Computed values

At the DFT (r2SCAN) level, the (100) surface of SrTiIr (P4/nmm) (6.4 Å film) shows an E_vac − EF of 3.23 eV.
At the HSEsol level, AlHf2N MAX phase shows a calculated energy band gap of 0.00 eV.
At the HLE16 level, the (100) facet of copper iridium sulfide CuIrS2 (C2/m) (11.7 Å thick) shows a VBM depth below vacuum of 4.78 eV.
At the EAM (force field) level, MgPt4Ni3Pd (Fmm2) shows a S-wave velocity of the polycrystalline material of 1.965 km s⁻¹ and an elastic Debye temperature θD of 273.2 K.
At the DFT (LDA) level, CoSn2 intermetallic (I4/mcm) shows an E_f of 0.00 eV per atom.
At the DFT-PBEsol level, the (010) facet of PdZn5 intermetallic (Amm2) (7.0 Å thick) shows a γ_surf of 1.20 J/m².
At the hybrid DFT (HSE06) level, the (001) surface of VMo2 (I4/mmm) (13.8 Å film) shows an E_vac − EF of 3.91 eV.
At the DFT (r2SCAN) level, Cl_O (4-fold site) in calcium copper oxide CaCu2O3 (Pmmn) (1/24 substitution) shows a unit-cell edge length c of 3.546 Å, a ⟨d⟩ from the doped site to its 2 NNs of 2.125 Å and a relative variation of the volume per atom of 2.590 %.